SnSbTe (P-3m1); r2SCAN+rVV10; volume per atom 32.4 Å3/atom
MoMn2MgO6 (P21); r2SCAN+U; volume per atom 11.6 Å3/atom
VEuNd2Se6 (Pnnm); r²SCAN; volume per atom 24.8 Å3/atom
Li24MnO15 (P-1); HSE06; volume per atom 8.3 Å3/atom